- AlIn3P2AsSb (P1, no. 1): MACE-MPA-0+D3(BJ) (machine-learned potential) (remark: without LO-TO splitting) highest-frequency Γ mode without LO–TO splitting 416 cm^-1
- Rb2Li2TeSe (Imma, no. 74): DFT (r2SCAN) average electron effective mass 0.28 m₀
- Y2RuNi (P4/mmm, no. 123): rev-vdW-DF2 computed band gap 0.00 eV
- Hg4Zn2S3Se3 (P3m1, no. 156), biaxially strained by -0.75% in the (0001) plane: DFT (r2SCAN) (remark: without LO-TO splitting) highest-frequency Γ mode without LO–TO splitting 318 cm^-1
- ZrVSe3Te (P3m1): r2SCAN+rVV10 (remark: without LO-TO splitting) highest-frequency Γ mode without LO–TO splitting 274 cm^-1
- Mg2La3Ag (P4/mmm): DFT (r2SCAN) density of states within about 0.2 eV of the Fermi energy 0.962 states/eV per atom, unscreened plasma energy averaged over polarisation directions 3.260 eV, intraband plasma frequency ω_p (E ∥ ab) 3.428 eV, Drude ħω_p (c-axis component) 2.895 eV, bulk resistivity × MFP, directional mean 19.44 10⁻¹⁶ Ω m², ab-plane ρ × λ 17.08 10⁻¹⁶ Ω m²
- scandium tantalate (ScTaO4) (I-4m2, no. 119): DFT (LDA) average electron effective mass 0.46 m₀
- SrCdAsI (R-3m, no. 166): r2SCAN+rVV10 (remark: doubtful: it includes the strain energy of another functional's geometry) E_f -1.29 eV/atom